Calculated properties

Task: estimate the result of a mean-field microkinetic model on optB88-vdW//rev-vdW-DF2 (worse than guessing on published processes) for thermally activated (plasma-free) ALD of Mo5Si3 on Mo5Si3(110) with Si termination, half-cycles in the order MoF6, SiH3CH3 (doses: 10 Pa for 2 s then 100 Pa for 10 s, with 5 s purges) (remark: this model missed its lab check; saturation is unsure, as dense layers rebuild the surface; no growth of Mo5Si3, with solid C favoured; that may be false, as this functional puts deposition too far uphill; not yet steady).
Answer: net Mo gain per ALD cycle at a substrate temperature of 100 °C 0.00 atoms/nm², net Si gain per ALD cycle at a substrate temperature of 100 °C 0.00 atoms/nm², net Mo gain per ALD cycle at a substrate temperature of 200 °C 0.0093 atoms/nm² and net Si gain per ALD cycle at a substrate temperature of 200 °C 0.019 atoms/nm²

Q: What does a mean-field microkinetic model on r2SCAN+rVV10//rev-vdW-DF2 (worse than guessing on published processes) give for thermal ALD of MoSi2 on Mo/Si-terminated tetragonal MoSi2(110) from MoH2Cp2, then SiH3N(CH3)2 (doses: 10 Pa for 2 s then 100 Pa for 10 s, with 5 s purges) (remark: this model missed its lab check; the precursor already loosens a ligand as it lands; the model has no sink for the precursor's carbon, so any that stays limits growth; no growth of MoSi2, with solid SiC favoured; that may be false, as this functional puts deposition too far uphill)?
A: The net Mo gain per ALD cycle at a substrate temperature of 100 °C is 0.00 atoms/nm² and the net Si gain per ALD cycle at a substrate temperature of 100 °C is 0.00 atoms/nm².

Task: estimate the result of a mean-field microkinetic model on rev-vdW-DF2 (worse than guessing on published processes) for thermal MoI4/NH3 ALD of Mo2N on β-Mo2N(001) with Mo/N termination (doses: 10 Pa for 2 s then 100 Pa for 10 s, with 5 s purges) (remark: this model missed its lab check; the model lacks some of a nitride's states, so a lack of growth may be false; growth from the precursor alone may be false; saturation is unsure, as dense layers rebuild the surface; by-products leave only because the model's crowding weakens their binding; unlimited, CVD-like growth from an endless supply of gas, off the film's composition; the amount may depend on the film's assumed reach; the outcome rests on a by-product's vapour pressure, which is very unsure).
Answer: net Mo gain per ALD cycle at a substrate temperature of 400 °C 35 atoms/nm² and net N gain per ALD cycle at a substrate temperature of 400 °C 35 atoms/nm²

Task: estimate the result of a mean-field microkinetic model on RPBE//rev-vdW-DF2 (worse than guessing on published processes) for thermal ALD of Mo on Mo(321) from Mo(CO)6, then O3, then H2 (doses: 10 Pa for 2 s then 100 Pa for 10 s then 100 Pa for 10 s, with 5 s purges) (remark: this model missed its lab check; every site acts as a step edge in the model; the model has no sink for the precursor's carbon, so any that stays limits growth; saturation is unsure, as dense layers rebuild the surface; unlimited, CVD-like growth from an endless supply of gas; the precursor alone deposits more if its residues can form a compound).
Answer: net Mo gain per ALD cycle at a substrate temperature of 100 °C 350 atoms/nm²